Computed values

| compound | space group | system | experiment | functional | remark | result |
|---|---|---|---|---|---|---|
| ZrCr2MnO8 (zirconium chromium manganese oxide) | Cm | - | - | r²SCAN | - | ΔH_f -2.37 eV per atom |
| wolframite-type NiMoO4 | P2/c | +1.6% uniaxial strain along [010] | - | HSE06 | - | distance from nickel to the furthest atom in its first coordination sphere 2.131 Å; average lateral strain -0.477 % |
| Re1 S6 Se2 Ta3 | Imm2 | (010) plane strained biaxially by +3% | - | HISS | - | calculated E_gap 0.00 eV |
| Ge3S4Te2 | C2/m | - | - | rVV10 | - | V/N 25.5 Å³ per atom |
| CaZrPb2O6 (calcium zirconium lead oxide) | F-43m | - | - | SevenNet-l3i5 (machine-learned potential) | without LO-TO splitting | highest phonon wavenumber at q = 0 (without LO–TO splitting) 796 1/cm |
| As1 Ca4 Cl1 S2 | I4/mmm | - | - | OFR2 | - | calculated minimum direct energy gap 1.526 eV |
| MnPtP | P4/nmm | - | - | HSE06 | - | calculated E_gap 0.00 eV |
| Al3BP4 | R3m | - | - | PBEsol | - | ΔH_f -0.33 eV per atom |
| intermetallic Pt4Ag3Sn | I4/mmm | - | - | LDA | doubtful: it includes the strain energy of another functional's geometry | ΔH_f -0.09 eV per atom |
| intermetallic Ni8Zn | I4/mmm | +2% [110] uniaxial strain | - | PET-OMat-S (machine-learned potential) | - | V/N 11.1 Å³ per atom |
| Au4Ag4Pb | I4/mmm | - | - | MACE-MPA-0 (machine-learned potential) | - | G_VRH 14.98 GPa; Hill Young's modulus E_H 42.31 GPa; c11 93.34 GPa; c12 67.94 GPa; c13 76.55 GPa; c33 99.10 GPa |
| intermetallic Co2Mn | I4/mcm | - | - | HSE06 | doubtful: it includes the strain energy of another functional's geometry | ΔH_f 1.05 eV per atom |
| TiSeTe | P21/m | on the lattice of HfSeTe | - | rev-vdW-DF2 | - | calculated E_gap 0.00 eV |
| Ga4 Ge1 Pb4 S12 | P-42_1c | (001) plane strained biaxially by +3.6% | - | r²SCAN | without LO-TO splitting | highest phonon wavenumber at q = 0 (without LO–TO splitting) 384 1/cm |
| MoNbS4 | Pmmn | - | - | HSE06+D3(BJ) | doubtful: it includes the strain energy of another functional's geometry | ΔH_f -1.14 eV per atom |
| Al5 In2 P3 Sb4 | R3m | - | - | LDA | doubtful: it includes the strain energy of another functional's geometry | ΔH_f -0.20 eV per atom |
| SnTe (tin telluride) | Pnma | (100) plane strained biaxially by +0.8% | - | r2SCAN+rVV10 | - | distance from tellurium to the furthest atom in its first coordination sphere 2.993 Å; out-of-plane strain ε_⊥ for the (100) orientation -0.274 % |
| hexaiodobenzene (C6I6) | - | - | - | rVV10 | - | directional harmonic mean hole mass ⟨1/m_h*⟩⁻¹ 1.343 mₑ |
| Fe5Si | P4/mmm | - | - | PBEsol | doubtful: it relaxed to a cell whose proportions differ from the given one's by over 8% | density of states N(E) averaged over approximately E_F ± 0.2 eV 1.042 states/eV per atom; spin polarization around the Fermi energy 41.51 %; G_VRH 104.4 GPa; Hill Young's modulus E_H 269.4 GPa; c11 284.0 GPa; c12 166.5 GPa |
| hexagonal FeGe | - | +2.4% strain along the [11-20] axis, no transverse cell relaxation | unstrained FeGe (B20, P213): saturation moment per atom = 0.5 μB (bulk, field-saturated helimagnet) | rMS-RPBEl | - | total magnetic moment per atom 0.72 μ_B/atom |
| Mo2 Nb2 Se1 Te7 | P3m1 | - | - | LDA | doubtful: it includes the strain energy of another functional's geometry | ΔH_f -0.40 eV per atom |
| C1 S14 | R-3m | under 3 GPa pressure | - | HSE06+D3(BJ) | without LO-TO splitting | highest phonon wavenumber at q = 0 (without LO–TO splitting) 1562 1/cm |
| intermetallic TiTaFeIr | F-43m | - | - | MACE-MPA-0 (machine-learned potential) | without LO-TO splitting | highest phonon wavenumber at q = 0 (without LO–TO splitting) 221 1/cm |
| Mg2RuH6 (magnesium ruthenium hydride) | Fm-3m | +2% [111] uniaxial strain | - | WC | - | CBM effective mass 0.71 mₑ |
| intermetallic Ca5Mg4Al | P4/mmm | - | - | r²SCAN | - | density of states N(E) averaged over approximately E_F ± 0.2 eV 0.686 states/eV per atom |
| intermetallic CoCu3Al4 | P4/mmm | - | - | r²SCAN | - | V/N 12.5 Å³ per atom |
| As1 Pb2 Sb3 Sn2 | C2/m | - | - | rSCAN | - | calculated E_gap 0.00 eV |
| TiTa3Si2C6 | P3m1 | - | - | MACE-MPA-0 (machine-learned potential) | - | G_VRH 53.28 GPa; Hill Young's modulus E_H 144.0 GPa; c11 265.3 GPa; c12 123.3 GPa; c13 119.3 GPa; c33 212.0 GPa |
| W3GaC2 (tungsten gallium carbide) | P6_3/mmc | - | - | PET-OMAD-S (machine-learned potential) | - | compression modulus 239 GPa |
| tungsten bronze K2LaNb5O15 | - | (001) plane strained biaxially by -1.2% | - | BEEF-vdW | - | directional harmonic mean hole mass ⟨1/m_h*⟩⁻¹ 2.373 mₑ; strain energy 4.408 meV atom⁻¹; ⟨σ_∥⟩ (tension positive) -4.027 GPa |
| ZrTiSnS6 (zirconium titanium tin sulfide) | R-3 | R-3 ordering, 0% unlike pairs | - | rev-vdW-DF2 | - | configurational energy (R3 ordering taken as zero) -7.577 meV atom⁻¹ |
| intermetallic Ti2PdNi3Al2 | P3m1 | - | - | PET-OMat-S (machine-learned potential) | - | min. optical phonon freq. at Γ (imag. as negative) 87.61 1/cm |